First-principles data

| Formula | Symmetry | System | Method | Result |
|---|---|---|---|---|
| tetragonal Ta1 Ti1 | P4/nmm, no. 129 | 2/2 superlattice | DFT-r2SCAN | volumetric mass density 10.74 g/cm^3; avg. NN distance rNN 2.822 Å; lattice parameter a 3.300 Å; c 6.501 Å; mean interatomic distance between tantalum and its 8 nearest neighbouring atoms 2.822 Å; mean interatomic distance between titanium and its 8 nearest neighbouring atoms 2.865 Å |
| tetragonal Ge1 Hf1 Ti1 | P4/nbm, no. 125 | 2/2 superlattice | DFT-r2SCAN | volumetric mass density 9.334 g/cm^3; avg. NN distance rNN 2.681 Å; lattice parameter a 6.406 Å; c 10.37 Å; mean interatomic distance between hafnium and its 15 nearest neighbouring atoms 3.142 Å; mean interatomic distance between titanium and its 15 nearest neighbouring atoms 3.098 Å |
| rhombohedral ordered CaSi₀.₅Ge₀.₅O₃ | R-3m, no. 166 | 2/2 superlattice | DFT-HSE06 | volumetric mass density 4.733 g/cm^3; avg. NN distance rNN 1.957 Å; lattice parameter a 5.157 Å; c 25.31 Å; mean interatomic distance between silicon and its 6 nearest neighbouring atoms 1.791 Å; mean interatomic distance between germanium and its 6 nearest neighbouring atoms 1.858 Å |
| monoclinic ordered LaZn₀.₅Cd₀.₅Si | Pc, no. 7 | 2/2 superlattice | DFT-r2SCAN | volumetric mass density 5.939 g/cm^3; avg. NN distance rNN 2.727 Å; lattice parameter a 6.167 Å; lattice parameter b 6.164 Å; c 8.125 Å; cell angle beta (conventional cell) 112.1 ° |
| Al2SSe2 | I41md | - | DFT-HSE06 | volumetric mass density 2.957 g/cm^3; avg. NN distance rNN 2.286 Å; lattice parameter a 6.975 Å; c 11.26 Å; mean interatomic distance between aluminum and its 4 nearest neighbouring atoms 2.376 Å |
| orthorhombic Ag1 Cd1 Fe1 Ni1 Zn4 | Pmm2, no. 25 | 2/2 superlattice | DFT-PBEsol | volumetric mass density 8.908 g/cm^3; avg. NN distance rNN 2.669 Å; lattice parameter a 3.738 Å; lattice parameter b 5.451 Å; c 10.91 Å; mean interatomic distance between cadmium and its 12 nearest neighbouring atoms 2.712 Å |
| Ti4CrWAl2Ga2 | P2/m | 2 + 2 superlattice | DFT-PBEsol | volumetric mass density 6.606 g/cm^3; avg. NN distance rNN 2.558 Å; lattice parameter a 6.786 Å; lattice parameter b 3.385 Å; c 6.792 Å; cell angle beta (conventional cell) 90.09 ° |
| tetragonal Co2 Nb1 Ta2 Ti2 W1 | P-4m2, no. 115 | 1/1 superlattice | DFT-r2SCAN | volumetric mass density 11.71 g/cm^3; avg. NN distance rNN 2.694 Å; lattice parameter a 4.404 Å; c 6.228 Å; mean interatomic distance between niobium and its 8 nearest neighbouring atoms 2.702 Å; mean interatomic distance between tungsten and its 8 nearest neighbouring atoms 2.692 Å |
| orthorhombic Lu2 Mn1 Ni2 | Immm, no. 71 | - | DFT-r2SCAN | volumetric mass density 9.804 g/cm^3; avg. NN distance rNN 2.586 Å; lattice parameter a 4.141 Å; lattice parameter b 5.345 Å; c 7.992 Å; mean interatomic distance between lutetium and its 15 nearest neighbouring atoms 3.121 Å |
| trigonal ordered ZrSnS₂Se₁.₅Te₀.₅ | P3m1, no. 156 | 4/4 superlattice | r²SCAN+D3(BJ) | volumetric mass density 5.050 g/cm^3; avg. NN distance rNN 2.645 Å; lattice parameter a 3.756 Å; c 49.11 Å; mean interatomic distance between tin and its 6 nearest neighbouring atoms 2.671 Å; mean interatomic distance between zirconium and its 6 nearest neighbouring atoms 2.656 Å |
| orthorhombic ordered Cr₂FeAl₀.₅Ga₀.₅ | Pmmn, no. 59 | 2/2 superlattice | DFT-r2SCAN | volumetric mass density 7.608 g/cm^3; avg. NN distance rNN 2.416 Å; lattice parameter a 2.857 Å; lattice parameter b 3.891 Å; c 16.35 Å; mean interatomic distance between aluminum and its 14 nearest neighbouring atoms 2.619 Å |
| orthorhombic As1 Ge1 Mg1 Sb1 | I2₁2₁2₁, no. 24 | 1/1 superlattice | DFT-HSE06 | volumetric mass density 4.390 g/cm^3; avg. NN distance rNN 2.552 Å; lattice parameter a 6.108 Å; lattice parameter b 6.249 Å; c 11.64 Å; mean interatomic distance between arsenic and its 4 nearest neighbouring atoms 2.559 Å |